TiN on 1.8 nm HfO2 and 0.7 nm SiO2, oxygen plane with 3 N was studied in VASP (PBE), where its V_th equals -0.00377 V, its log₁₀(J_gate) equals -2.58 A/cm² and its EWF equals 4.20 eV.
Within drift-diffusion with the PBEsol/HSE06 barrier, TiC/HfO2 (2.1 nm)/SiO2 (0.7 nm) gate stack with 3 vacancies in the oxygen plane, 4 vacancies in the contact plane and 3 N plus 1 O in the second plane is found to have a V_th of -0.201 V and a channel sheet carrier density of 13.9 10¹²/cm².
Within our DFT code (r2SCAN), the HfN electrode on a bilayer dielectric of 2.2-nm-thick HfO2 and 0.7-nm-thick SiO2 with 1 carbon and 2 nitrogen atoms in the oxygen plane is found to have a V_th of -0.186 V, a log₁₀(J_gate) of -3.43 A/cm² and an EWF of 4.02 eV.
MoC on 1.8 nm HfO2 and 0.7 nm SiO2, cap plane with 1 Zr, oxygen plane with 3 vacant, contact plane with 4 vacant was studied in our DFT code (PBE), where its V_th equals 0.243 V, its log₁₀(J_gate) equals -3.64 A/cm², its channel sheet carrier density equals 6.95 10¹²/cm², its EWF equals 4.45 eV and its work of separation per unit area equals 7.19 J/m².